{"formula": "a-SiO2 surface at a coverage of 4.1 OH/nm²", "case": "band of the O-H stretch of OH bonded to Si (2 modes per cell) at the reacting site after the step O-H* + O-HfCl3* → (O)2HfCl2* + HCl (earlier: HfCl4 binds at O-H and loses Cl as HCl), supercell cross-section 1.5 nm²", "xc": "GGA-PBEsol", "remark": "one small patch, and a learned potential made the glass; the product may have lower forms", "d_avg of the bonds involved in the stretching mode [Å]": 0.971}
{"formula": "Si(110) surface with all other sites capped by H", "case": "band of the Si-H stretch of SiH3 bonded to Ge (2 modes per cell) at the reacting site after the step Si2H6(g) → SiH3* + SiH3* (at two bonded surface atoms (bare Ge and bare Ge)), supercell cross-section 1.3 nm²", "xc": "r2SCAN+rVV10", "remark": "the product may have lower forms", "d_avg of the bonds involved in the stretching mode [Å]": 1.479, "Cartesian interatomic force constant along the bond [eV/Å²]": 17.1}